DFT results

compound, space group, method, remark, result
Ga2LiNaTe4, No. 112, MS2, doubtful: it includes the strain energy of another functional's geometry, E − E(I-4 ordering) 18.96 meV atom⁻¹
zinc gallium telluride (ZnGa2Te4), No. 39, HSE06+D3(BJ), doubtful: it includes the strain energy of another functional's geometry, E − E(I-4 ordering) 9.966 meV atom⁻¹
CaO6SrTiZr, No. 112, rigid-ion Morse (force field), -, E − E(I-4 ordering) 10.35 meV atom⁻¹
cadmium indium sulfide (CdIn2S4), No. 42, PET-OMat-S (machine-learned potential), -, E − E(I-4 ordering) 3.552 meV atom⁻¹
Al2InN4Sc, No. 39, DFT (PBEsol), -, E − E(I-4 ordering) 3.757 meV atom⁻¹; hole eff. mass (directional harmonic avg.) 1.205 m_0
AlGaIn2N4, No. 40, DFT-LDA, doubtful: it includes the strain energy of another functional's geometry, E − E(I-4 ordering) 30.57 meV atom⁻¹
Ag2AlGaS4, No. 40, DFT (PBE), -, E − E(I-4 ordering) 92.27 meV atom⁻¹
Ag2GeMgS4, No. 42, MACE-MPA-0+D3(BJ) (machine-learned potential), -, E − E(I-4 ordering) 19.50 meV atom⁻¹
ZnGa2S4, Ama2, PET-OMAD-S (machine-learned potential), -, E − E(I-4 ordering) 19.35 meV atom⁻¹
Ag2CdGeSe4, Fmm2, AM05, doubtful: it includes the strain energy of another functional's geometry, E − E(I-4 ordering) 7.322 meV atom⁻¹